Formula & Case & Theory & Remark & Result \\
\hline
near-interface Zn_Al in an a-Al₂O₃/a-In₃GaZn₂O₈ stack & 0.7 Å from interface 2 in a-Al₂O₃, coordinated by 5 O & HISS & one site in one model; the glass itself may hold the carrier; the same calculation in HSE06 missed its lab check & defect level (0/-1) above EV of a-In₃GaZn₂O₈ 0.40 eV \\
interstitial In near the interface of amorphous HfO2 on amorphous In3GaZn2O8 & 0.7 Å into the amorphous In3GaZn2O8 from interface 1, bonded to 5 O at charge +3, bonded to 1 Hf + 3 O + 1 Zn at charge +1 & TASK & one site in one model; the glass itself may hold the carrier; the same calculation in HSE06 missed its lab check & defect level (+3/+1) above EV of a-In₃GaZn₂O₈ 1.56 eV \\